Computed values

crystal; symmetry; case; method; remark; result
Fe on N's site in free-standing monolayer h-BN; -; -; r²SCAN+rVV10; "depends on the cell's size; not checked against measurements"; formation energy when neutral (from bcc Fe and N2 gas) 9.04 eV
I:CdS in the wurtzite (P6₃mc) structure at [I] = 2.8×10²⁰ cm⁻³, i.e. 1.39% of the S sites; -; ordered doping with neutral centers, lattice parameters constrained to undoped r2SCAN+rVV10 values, excluding spin-orbit coupling; LAK on r²SCAN geometries; the same calculation in HSE06 missed its lab check; "optical band gap widening of the undoped host with the same number of electrons in the rigid-band model 0.715 eV; rigid-band electron optical effective mass of the undoped host at equal carrier density 0.317 m0; rigid-band unscreened plasma energy of the pristine host at equal electron density 1.10 eV"
ferroelectric t-PbZr0.5Ti0.5O3(001) (P4mm) between (001)-oriented chromium plates with no voltage across them; -; 16 cation planes thick, ending in (Zr,Ti)O2 below and PbO above, ordered alloy, bcc Cr strained to fit the film, abrupt single-domain model, polarized toward the top interface, at the interface that the polarization points toward; r²SCAN+rVV10; not checked against measurements; "interlayer spacing between the last cation layer of the film and the first electrode layer 2.18 Å; vertical buckling in the electrode's terminating layer at the interface 0.45 Å; electrode Bader charge (half nearest the interface) 1.67 e/nm²; Bader atomic charge averaged over the film's outermost O atoms -1.26 e; z(outermost O) − z(outermost cations) in the film (z pointing outward) -0.01 Å"
β-Si3N4(10-10) with 4.5 NH2 and 4.5 NH per nm²; -; etch step (*N)3Si(OH) + H2O(g) + H2O(g) → (*N)2Si(OH)2 + *NH + H2O(g) (H2O breaking the Si-N back bond, with a second H2O as the proton's relay), 1.32 nm² cell; transition-state theory on r²SCAN+rVV10; this method missed its lab check on barriers; "log10 of the forward rate constant (s⁻¹) at 25 °C, starting from the adsorbed reactant -30.7; log10 of the forward rate constant (s⁻¹) at 250 °C, starting from the adsorbed reactant -12.7; log10 of the forward rate constant (s⁻¹) at 600 °C, starting from the adsorbed reactant -3.1"
decomposition of CH3OH* into CH3O* and H* over Ru(0001) with MeCp preadsorbed at 1.9 × 10¹⁴ cm⁻²; -; in-plane cell area 1.59 nm²; optB88-vdW//rev-vdW-DF2; "the same calculation in rev-vdW-DF2 missed its lab check on clean surfaces' barriers; the clean surface's cell may differ in width"; transition-state energy relative to that on the clean surface, both referenced to the gas phase -0.02 eV
entrance-channel complex of the gas-phase RhCl(PF3) + HF → RhHClF(PF3) oxidative addition; -; triplet spin state; ωB97M-V//ωB97X-D3(BJ); not checked against measurements; ΔH_298 with respect to the isolated reactants -47.2 kJ/mol
SiH2I* on TaSi2(10-12) (Si-terminated) with 6.5 I per nm² pre-adsorbed; -; in-plane cell area 1.53 nm²; optB88-vdW//rev-vdW-DF2; "the same calculation in rev-vdW-DF2 missed its lab check on clean surfaces; the surface itself rearranges; the layer rearranges into a higher form than its reference, and a lower one may exist; the search may have missed a lower arrangement of the layer"; "formation energy w.r.t. SiH4(g) + HI(g) + H2(g) -0.20 eV; adsorption energy penalty vs. the clean surface (positive = weaker binding) 1.54 eV"
subsurface B_i beneath Al/Co-terminated CoAl(110); -; 1.5 boron atoms per nm², in the most stable of the sites lying 2.15 to 4.3 Å under the surface; rev-vdW-DF2; a whole plane shifted sideways, so it may depend on the slab's size; "maximum host-atom displacement Δr_max 0.79 Å; host deformation energy 2.21 eV"
non-crystalline In–Ga–Zn oxide with [In]:[Ga]:[Zn] = 2:3:1; -; "O atom (bonded to 1 In and 2 Ga; 3.90 Å from the defect) at an O vacancy (charge 0; the missing O was bonded to 3 In; nearest metals In at 1.8 Å, In at 2.0 Å, In at 2.5 Å, Zn at 3.4 Å and Ga at 3.5 Å)"; LAK on r²SCAN geometries; "such values missed their lab check; a learned potential made the glass"; C_Q(¹⁷O) 3.81 MHz
wurtzite aluminum nitride; P63mc; Zn on the Al site next to Mg on the Al site, charge -1, spin 1/2, about Cs symmetry, nucleus: N with 2 Al at 1.86 Å, 1 Mg at 2.05 Å and 1 Zn at 2.11 Å, with the most spin; PBEsol on HSE06 geometries; -; "¹⁴N isotropic hyperfine coupling constant 10.8 MHz; ¹⁴N anisotropic hyperfine constant b (A∥ = a + 2b) 21.6 MHz; ¹⁴N quadrupole coupling constant e²qQ/h 4.30 MHz; site spin magnetisation (Voronoi-cell integration) 0.461 electrons"
subsurface F interstitial in Ni-terminated δ-Ni2Si(100); -; axis convention b < a < c, θ(F) = 1.9 nm⁻², preferred site between 2.15 and 4.3 Å deep; RPBE on rescaled rev-vdW-DF2 geometries; "the same calculation in rev-vdW-DF2 missed its lab check on pure metals; metastable, as a structure with a displaced host atom lies lower"; E_rel with respect to F_ads 4.34 eV
reaction Ni(CH2CHCH2)(Cp)* → Ni(CH2CHCH)(Cp)* + H* on Ni/Si-terminated NiSi(111) precovered with 5.2 Cl per nm²; -; in-plane cell area 1.16 nm²; harmonic transition-state theory on optB88-vdW//rev-vdW-DF2; "the same calculation in rev-vdW-DF2 missed its lab check on clean surfaces' barriers; the layer rearranges into a higher form than its reference, and a lower one may exist; the search may have missed a lower arrangement of the layer; the barrier may be too low, as DFT didn't follow the whole path; may be too fast, as any rise to the separated fragments isn't counted"; "log10 of the rate constant of the forward reaction in s⁻¹ at 200 °C 4.9; log10 of the rate constant of the forward reaction in s⁻¹ at 300 °C 6.1; log10 of the rate constant of the forward reaction in s⁻¹ at 400 °C 6.9"
rutile stannic oxide; P42/mnm; Cu interstitial, defect charge +2, spin magnetic moment 1 μB; PBEsol (partly with r²SCAN force constants) + T-matrix; "not checked against measurements; the defect's scattering is probably a little low; a charged defect's resonance can depend on the cell's size; leaves out scattering by the defect's spin or reorientation"; lowest phonon scattering resonance frequency (sharp or broad) from phase-shift analysis 2.2 THz
hydroxylated (010) face of beta-Ga2O3 bearing 5.8 terminal and 5.8 bridging OH groups per square nanometer; -; "C atom (in C2H6GaO; bonded to 3 H and C) of the adsorbed product of the step O-GaEt2* + H2O → O-GaEt(OH)* + C2H6 (earlier: GaEt3 binds at O-H and loses Et as C2H6), areal coverage of 0.73 per square nanometer"; r²SCAN ΔSCF on r²SCAN+rVV10 geometries; "not checked against measurements; the product may have lower forms"; "C 1s CLS (zero at C attached to 3 H and C in gas-phase Et3Ga) -0.29 eV; initial-state part of the C 1s shift (relative to C bonded to 3 H and C in gaseous GaEt3) 0.63 eV; final-state contribution to the C 1s core-level binding-energy shift relative to C bonded to 3 H and C in gas-phase GaEt3 -0.92 eV"
rhombohedral perovskite lanthanum aluminum oxide; -; Mn interstitial, lowest-energy structure on the migration pathway; GGA-PBEsol; "rough, as the host's stress is far from linear; a rival form or path lies close; not checked against measurements"; "relaxation volume (charge state +2, electron reservoir at the VBM) 17.9 Å^3; V_rel (q = +2, EF = CBM) 15.5 Å^3"
SiH2Cl2* dissociation to SiH2Cl* and Cl* on C6H6-precovered (1.7 nm⁻²), Si-terminated C54-TiSi2(111); -; in-plane cell area 1.82 nm²; RPBE//rev-vdW-DF2; "not checked against measurements; it may split as it lands"; reaction energy relative to isolated adsorbed species, without coadsorbate interactions -0.33 eV
reaction intermediate for oxidation of the Si-Ge bond in Si(GeH3)(OH)F-GeH3 (SiGe cluster) by aqueous H2O2; -; "3 further explicit waters, etchant at 1 mol/L, multistep oxidation; at this point: adduct"; B3LYP-D4/C-PCM; -; d(Si–Ge) for the bond to the leaving group 2.414 Å
single hafnium adatom on bare TiN(111) ending in Ti; -; -; transition-state theory on RPBE with rev-vdW-DF2's prefactor; "the same calculation in r2SCAN+rVV10 missed its lab check on barriers; the program warned about an electronic state; the slab's magnetism may be an artefact; only a scale, as the barrier is under 3 kT"; k_hop per path along the easiest direction (T = 400 °C) 9.1e+10 s⁻¹
a shorted capacitor of polar (Pca21) Hf0.5Zr0.5O2 (001) between B-ended TiB2(0001) electrodes; -; 8 cation planes thick, ordered alloy, AlB2-type TiB2 strained to fit the film, abrupt single-domain model, polarization counted from cubic fluorite; PBEsol on r²SCAN+rVV10 geometries; not checked against measurements; E⊥ in the film (normal to the film plane, negative if opposing P) 5.5 MV/cm
GaN(10-10), with one OH on each top Ga and one H on each top N, after replacing 6.1 OH per nm² by Br; -; 0.99 nm² cell; RPBE//r²SCAN+rVV10; -; ΔE_vac vs. the unmodified surface (referenced to the potential deep in the slab) 1.01 eV
NbN; Fm-3m; under a constant hydrostatic pressure of 4 GPa, in shear on (110) along [1-10], other stresses relaxed, stress and strain counted from the hydrostatic state; r²SCAN; in r2SCAN the structure is unstable, or nearly so, even before it's strained; true shear stress at a shear strain of 21% 27.2 GPa
Si0.5Ge0.5(100)-(2×1), with one H on each dimer atom, then modified (added O: 6.5 per nm²); -; recoil ejection of SiO from the surface, kick along the outward normal to the group SiO as a whole with ligands that it shared with its neighbours, which has 1 Si-Ge, 2 Si-O and 1 O-Si bonds to the surface and whose Si lies 2.45 Å below the highest atom, 1.22 nm² cell at 0 K; r²SCAN+rVV10 on r²SCAN geometries; not checked against measurements; rigid separation energy of neutral SiO from the surface (no atoms relaxed) 12.65 eV
molybdenum(IV) sulfide (MoS2); -; recoiling S atom, 2H polytype, bonded to 3 Mo, 150-atom supercell at 0 K, r2SCAN+rVV10 lattice, recoil along [0.8 -1 0.2 -0.14], 60° off a bond direction, passing 1.4 Å from the S atom 2.8 Å ahead, single trajectory at 13.1 eV recoil; r²SCAN molecular dynamics; -; "final N_vac(Mo) 0.00; final N_vac(S) 1; residual misplaced atom count (interstitial, shifted or anti-site) 1; N_repl (same-species replacements) 0.00; final displacement of the primary knock-on atom 5.0 Å"
dissociation of adsorbed cyclo[C(O)CCH2CHCHCHCHCH] into cyclo[C(O)CCH2CHCHCCHCH]* and H* on Rh(100); -; -; harmonic transition-state theory on r²SCAN+rVV10//rev-vdW-DF2; the same calculation in rev-vdW-DF2 missed its lab check on barriers; "log10 of the rate constant of the forward reaction in s⁻¹ at 200 °C 8.8; log10 of the rate constant of the forward reaction in s⁻¹ at 300 °C 9.5; log10 of the rate constant of the forward reaction in s⁻¹ at 400 °C 10.1; log₁₀(k_−1/s⁻¹), reverse step, per site with θ = 1 for each reacting adsorbate, T = 300 °C 6.2"
amorphous indium germanium oxide (In:Ge = 5:1 in atomic ratio) with interstitial hydrogen; -; 155-atom supercell, sample 6; HSE06 (relaxed in HSE06); "a learned potential made the glass; the activation energy is too high, to judge by measurements on In-Ga-Zn oxides"; Em (long-range, from the deepest site), q = +1 1.21 eV
excess Ni atom dissolved in methylated organosilicate (SiCOH), one –CH3 per Si; -; mean over the most stable site of each cell; PBEsol on r²SCAN geometries; "not checked against measurements; the glass is a bond-switching model"; "(2+/+) defect level above the top of the valence band 0.07 eV; (+/0) defect level above the top of the valence band 2.34 eV; (0/-) defect level above the top of the valence band 5.14 eV"
N on O's site near the interface of amorphous SiO2 on amorphous InGaZnO4; -; 0.8 Å into the amorphous InGaZnO4 from interface 1, at a site bonded to 1 Ga + 1 In + 1 Si; HSE; "one site in one model; a metastable level; the glass itself may hold the carrier; includes a wider rearrangement of the stack; not converged with the cell's size; this method missed its lab check; includes rebonding"; "vertical transition level relative to the a-InGaZnO4 valence band maximum, q = +2 → +3 0.44 eV; ionic relaxation energy in charge state +3 after a vertical transition from charge state +2 2.07 eV; ΔQ = (Σ mi ΔR_i²)^½ between charge states +3 and +2 14.0 amu^½ Å"
activated complex in the gas-phase protolytic reaction between RuO(OH)F3 and H2O that yields RuO(OH)2F2 and HF; -; reaction path with 2S+1 = 1; ωB97X-D3(BJ); -; "modulus of the imaginary frequency ω‡ 589 cm⁻¹; overall charge on the first reactant's atoms by Hirshfeld (stockholder) partitioning -0.05 e"
bare WC(0001), ending in W; -; ordered monolayer of the amine C12H27N (R-NH2 → RNH2*, R = dodecyl), 4.55 molecules/nm², 1 per cell; BEEF-vdW on rev-vdW-DF2 geometries; "this kind of calculation missed its lab check; such changes were mostly too negative"; work function change upon coating -2.76 eV
amorphous In-Ga-Zn oxide (In:Ga:Zn = 2:1:2); -; "nearest metal to an H on metal at an O vacancy holding one H (charge -1; with two electrons trapped on metals)"; HSE06 ΔSCF on r²SCAN geometries; "not checked against measurements; a learned potential made the glass; some sites may ionize in a larger cell; most sites are probably less stable than at charge +1"; site-to-site variation (1σ) in the Zn 2p core-level shift across the 7 sites where the atom in question is Zn 0.18 eV
α-Al2O3(0001), hydroxylated, 15.3 bridging OH groups/nm²; -; reaction Co(CO)3(NO) → Co(CO)2(NO)* + CO (neutral ligand's displacement), A = 1.37 nm² per surface cell; transition-state theory on RPBE//r²SCAN+rVV10; not checked against measurements; "log₁₀ of the rate of crossing the barrier from the gas, per free site, in s⁻¹, at p = 1 Torr and T = 100 °C -24.4; log₁₀ of the rate of crossing the barrier from the gas, per free site, in s⁻¹, at p = 1 Torr and T = 200 °C -18.9; log₁₀ of the rate of crossing the barrier from the gas, per free site, in s⁻¹, at p = 1 Torr and T = 300 °C -15.2; log₁₀ of the rate of crossing the barrier from the gas, per free site, in s⁻¹, at p = 1 Torr and T = 400 °C -12.7"
hydroxylated m-HfO2(-111) with terminal and bridging OH coverages of 2.3 and 2.3 nm⁻²; -; "surface Hf atom (bonded to 6 O, and to N of the adsorbate; 1.8 Å below the adsorbate-free surface's top heavy atom; one of 2 alike) beside the adsorbed product of the step O-Zr(NMe2)3* + H2O → O-Zr(NMe2)2(OH)* + HNMe2 (earlier: Zr(NMe2)4 binds at O-H and loses NMe2 as HNMe2), areal coverage of 0.76 per square nanometer"; r²SCAN ΔSCF on r²SCAN+rVV10 geometries; "its lab check passed, but had no case like this; the product may have lower forms; less sure for a transition metal in a compound"; "Hf 4f7/2 core-level shift with respect to the substrate line 0.01 eV; initial-state contribution to the Hf 4f7/2 core-level shift relative to the substrate peak 0.01 eV; final-state component of the Hf 4f7/2 CLS (referenced to the substrate line) 0.00 eV"